First-principles data

Crystal	Space group	Case	Functional	Remark	Result
Sc7MoN8	P4/mmm	far pair	BEEF-vdW	-	density of states within about 0.4 eV of the Fermi level 0.209 states/eV per atom
ordered GaP₀.₃₇₅As₀.₆₂₅	R3m, no. 160	-	hybrid DFT (HSE06)	-	theoretical widest gap near the Fermi level 1.740 eV; theoretical gap between filled and empty levels 1.740 eV
ordered Sn₀.₅Si₃Ge₁.₅C₂	P1, no. 1	Al substitutional on Si (site 1 of 6), 1 in 18	DFT (r2SCAN)	-	lattice constant a 3.478 Å; lattice constant b 3.478 Å; lattice constant c 20.69 Å; mean distance from the doped site to its 3 nearest neighbours 2.198 Å; change in volume per atom 0.304 %
Cd₂GeAs₄	Pnma, no. 62	Pb substitutional on Ge, 1 in 4	hybrid DFT (HSE06)	-	theoretical widest gap near the Fermi level 0.576 eV; theoretical gap between filled and empty levels 0.576 eV
Y₈ZnTe₄Se₃	R3̄m, no. 166	neutral Zn antisite on the Y site (next to 2 Se, 3 Te and 1 Zn), 32-atom cell	DFT (r2SCAN)	-	density of states within about 0.4 eV of the Fermi level 0.384 states/eV per atom
KAgC₂	P4₂/mmc, no. 131	-	hybrid DFT (HSE06)	-	theoretical band gap 3.7 eV
YBiO₄	C2/c, no. 15	-	hybrid DFT (HSE06)	-	theoretical band gap 2.5 eV
ordered Mg₂In₂.₅Ga₀.₅	P4/mmm, no. 123	-	DFT (r2SCAN)	-	density of states within about 0.4 eV of the Fermi level 0.356 states/eV per atom
HfSnGe₂O₈	C2/m, no. 12	neutral vacant O site (next to 1 Ge, 1 Hf and 1 Sn), 36-atom cell, from the pure elements	DFT (r2SCAN)	-	defect formation energy 4.5 eV
IrSi	P21/c	(010) surface, 20.5 Å film	DFT (r2SCAN)	-	surface energy 2.2 J/m²
Zr₃SnS₈	Cm, no. 8	-	HSE06+D3(BJ)	-	theoretical band gap 0.9 eV
YLu₃Si₄	Cm, no. 8	-	DFT (PBEsol)	-	volume 20 Å³ per atom
InGa2AlP4	P-42m	Ge substituting for Ga, 1 in 8	PET-OMat-S (machine-learned potential)	-	substitution energy 1.0 eV
InGaAl3N5	Imm2	neutral Ga-on-In antisite, 50-atom cell, from the pure elements	DFT-LDA	doubtful: it includes the strain energy of another functional's geometry	defect formation energy -1.3 eV
ordered In₀.₂₅Ga₀.₁₂₅Al₀.₆₂₅N	Cm, no. 8	Y substitutional on In (site 1 of 2), 1 in 4	DFT (r2SCAN)	-	theoretical widest gap near the Fermi level 2.606 eV; theoretical gap between filled and empty levels 2.606 eV
LaSnO	P4/nmm, no. 129	(100)-oriented surface, 4.0 Å film	DFT (PBEsol)	doubtful	density of states within about 0.2 eV of the Fermi level 0.209 states/eV per atom
Hf₄ZrC₄	I4/m, no. 87	Si substitutional on C, 1 in 16	hybrid DFT (HSE06)	-	density of states within about 0.4 eV of the Fermi level 0.228 states/eV per atom
La₄Y₂O₉	Cm, no. 8	neutral vacant La site (site 1 of 4), 30-atom cell	DD-RSH-CAM	doubtful	theoretical widest gap near the Fermi level 3.872 eV
CrPt₆Ga	P4/mmm, no. 123	-	DFT-LDA	-	density of states within about 0.4 eV of the Fermi level 0.954 states/eV per atom; spin polarisation near the Fermi level 44.57 %; largest spin moment on one atom 2.522 μB
TaMoCN	P3̄m1, no. 164	-	MS2	-	density of states within about 0.4 eV of the Fermi level 0.283 states/eV per atom
AgAl₂In₃Se₈	P4̄, no. 81	-	PET-OMAD-S+D3(BJ) (machine-learned potential)	-	bulk modulus 45 GPa
Ta₂Cr	I4/mmm, no. 139	-	DFT (r2SCAN)	-	density of states within about 0.2 eV of the Fermi level 1.118 states/eV per atom; mean Fermi velocity 3.806 10⁵ m/s
NiCu2Zn3	P-3m1	neutral Ni-on-Zn antisite (next to 5 Cu and 3 Ni), 36-atom cell, from the pure elements	r²SCAN+rVV10	doubtful	defect formation energy 0.5 eV
AsP₃	-	two-dimensional structure	DFT (PBEsol)	-	theoretical widest gap near the Fermi level 1.612 eV; theoretical gap between filled and empty levels 1.612 eV